Computed values

Ag2InSn (Cmmm) ((010) in-plane biaxial strain of +1%) was studied in PET-MAD-S 1.6 (machine-learned potential), where its strain energy per atom equals 1.076 meV atom⁻¹ and its average in-plane stress (tensile positive) equals 0.826 GPa. AlB5N6 (Cm) ((100) in-plane biaxial strain of -2.4%) was studied in DFT-LDA, where its strain energy per atom equals 20.48 meV atom⁻¹ and its average in-plane stress (tensile positive) equals -21.56 GPa. Cu2CdTiTe4 (I-42m) (+1% uniaxial strain along [110]) was studied in DFT (PBEsol), where its strain energy per atom equals 0.371 meV atom⁻¹ and its σ (uniaxial, tension positive) equals 0.422 GPa. vacancy-ordered double perovskite Cs2SnCl6 ((001) biaxial strain, ε∥ = +1.5%, ε⊥ = 0) was studied in AM05, where its strain energy per atom equals 0.459 meV atom⁻¹ and its average in-plane stress (tensile positive) equals 0.232 GPa. Within PET-MAD-S 1.6 (machine-learned potential), K2NiF4-type Sr2SnO4 (I4/mmm) ((001) biaxial strain, ε∥ = +1.5%, ε⊥ = 0) is found to have a strain energy per atom of 5.416 meV atom⁻¹ and an average in-plane stress (tensile positive) of 3.736 GPa. YSc5GaN7 (Cm) (+2.4% biaxial strain in the (001) plane, other dimensions held) was studied in DFT (PBEsol) (remark: doubtful), where its strain energy per atom equals 18.62 meV atom⁻¹. Within GFN1-xTB (tight binding), In3GaN4 (C2/m) ((001) biaxial strain, ε∥ = +1.6%, ε⊥ = 0) is found to have a strain energy per atom of 5.865 meV atom⁻¹ and an average in-plane stress (tensile positive) of 4.198 GPa. BaSrTi2O6 (P4mm) (+3% biaxial strain in the (001) plane) was studied in rigid-ion Morse (force field) (remark: doubtful), where its strain energy per atom equals 14.91 meV atom⁻¹ and its average in-plane stress (tensile positive) equals 6.086 GPa. LaLuO3 (P3m1) ((0001) in-plane biaxial strain of -0.8%) was studied in DFT (PBEsol), where its strain energy per atom equals 1.705 meV atom⁻¹ and its average in-plane stress (tensile positive) equals -2.290 GPa. ZrTiSe4 (I-4m2) (uniaxial strain ∥ [100]: +3%, transverse dimensions constant) was studied in PET-MAD-S 1.6 (machine-learned potential), where its strain energy per atom equals 11.50 meV atom⁻¹ and its σ (uniaxial, tension positive) equals 4.743 GPa. NbAl5 (P6322) (uniaxial strain ε = -0.8% along [0001]) was studied in DFT (PBE), where its strain energy per atom equals 0.301 meV atom⁻¹ and its σ (uniaxial, tension positive) equals -0.949 GPa. Within PET-OMat-S (machine-learned potential), Li2SiO3 (Cmc21) ((100) in-plane biaxial strain of -1.6%) is found to have a strain energy per atom of 2.502 meV atom⁻¹ and an average in-plane stress (tensile positive) of -2.525 GPa. 2H-WTe2 ((0001) in-plane biaxial strain of +1.6%) was studied in rev-vdW-DF2 (remark: doubtful), where its strain energy per atom equals 5.962 meV atom⁻¹. BaTiO3 (Amm2) (uniaxial strain ε = -1.5% along [010]) was studied in DFT (PBEsol), where its strain energy per atom equals 2.227 meV atom⁻¹ and its σ (uniaxial, tension positive) equals -3.547 GPa. A sheet of VReS4 (+1.5% uniaxial strain along a shortest lattice vector) was studied in MACE-MPA-0 (machine-learned potential), where its strain energy per atom equals 6.228 meV atom⁻¹ and its uniaxial stress as force per unit width (positive for tension) equals 2.022 N/m. Sn2PI (Pmc21) ((100) in-plane biaxial strain of -1.5%) was studied in DFT-LDA (remark: doubtful: it includes the strain energy of another functional's geometry), where its strain energy per atom equals -2.673 meV atom⁻¹. Within Buckingham (force field), TiO2-II (Pbcn) (-1% uniaxial strain along [010]) is found to have a strain energy per atom of 0.728 meV atom⁻¹ and a σ (uniaxial, tension positive) of -2.352 GPa. HfWO4 (Pmn21) ((001) in-plane biaxial strain of +2.4%) was studied in PET-OMat-S (machine-learned potential) (remark: doubtful: it relaxed to a cell whose proportions differ from the given one's by over 8%), where its strain energy per atom equals 11.72 meV atom⁻¹ and its average in-plane stress (tensile positive) equals 6.253 GPa. Within PBE+D3(BJ), BiSbSeTe2 (Cm) (+3% biaxial strain in the (001) plane) is found to have a strain energy per atom of 9.070 meV atom⁻¹ and an average in-plane stress (tensile positive) of 1.538 GPa. Within PET-OMat-S+D3(BJ) (machine-learned potential), Cd2Zn3S5 (R3m) ((11-20) in-plane biaxial strain of -1%) is found to have a strain energy per atom of 1.547 meV atom⁻¹ and an average in-plane stress (tensile positive) of -1.116 GPa. SnSi4Ge5 (I-4m2) (+0.5% uniaxial strain along [110]) was studied in DFT-LDA, where its strain energy per atom equals 0.184 meV atom⁻¹ and its σ (uniaxial, tension positive) equals 0.543 GPa. Co2Ag3Cu11 (P3m1) (uniaxial strain ε = -1.6% along [0001]) was studied in EAM (force field), where its strain energy per atom equals 1.747 meV atom⁻¹ and its σ (uniaxial, tension positive) equals -2.685 GPa. Within r2SCAN meta-GGA, beta-Ge3N4 (uniaxial strain ε = +0.8% along [0001]) is found to have a strain energy per atom of 0.970 meV atom⁻¹ and a σ (uniaxial, tension positive) of 3.118 GPa. Within SevenNet-l3i5 (machine-learned potential), MgCdZnO3 (P-3m1) ((11-20) biaxial strain, ε∥ = +2%, ε⊥ = 0) is found to have a strain energy per atom of 9.160 meV atom⁻¹ and an average in-plane stress (tensile positive) of 6.324 GPa.